Computed values

Calculations on ordered Mg0.5Zn0.5Se in R3m with PBE+D4 yield a calculated lowest direct bandgap of 1.537 eV.
With LDA, we obtain for MgCdZnTe3 in P3m1 a calculated lowest direct bandgap of 0.979 eV.
With HSE06, we obtain for HfSiO4 in F-43m (with the lattice vectors of TiSiO4) a calculated lowest direct bandgap of 7.566 eV.
With HSE06@PBE, we obtain for MgCdZnO3 in Cm (+2% uniaxial strain parallel to [001]) a calculated lowest direct bandgap of 2.394 eV.
With GW (G0W0 from PBE), we obtain for ScGa2AlO6 in Cm a calculated lowest direct bandgap of 4.580 eV.
With PBE0, we obtain for perovskite-type RbNbO3 in Amm2 a calculated lowest direct bandgap of 5.107 eV.
With PBEsol, we obtain for ordered In0.75Al0.25P0.875As0.125 in P3m1 (with the lattice vectors of Ga6Al2P7As) a calculated lowest direct bandgap of 1.504 eV.
Calculations on ordered Ga0.875Al0.125P0.375As0.625 in Cm ((001) biaxial strain, ε = -0.8%) with PBE0@PBE yield a calculated lowest direct bandgap of 2.458 eV.